Simulation summary

RPBE gives an isolated Co atom on Cu(111) precovered with 1/4 monolayer of S (remark: not checked against measurements; the added element's arrangement is assumed) an activation energy for adatom hopping along the easiest direction of 0.597 eV.